Calculated properties

crystal, space group, functional, τ_e at 2 eV (G₀W₀) [fs], G₀W₀ IMFP for 2 eV electrons [nm], G₀W₀ IMFP for 5 eV electrons [nm], G0W0 hole lifetime at 2 eV [fs], hot-hole inelastic mean free path λ_h at 2 eV from one-shot GW [nm]
Sc5Bi4Te, I4/m, G₀W₀@r2SCAN, 2.6, 0.7, 0.9, 13.1, 3.5
PtSi (platinum silicide), P213, G₀W₀@r2SCAN, 9.5, 7.8, 2.0, 18.0, 9.7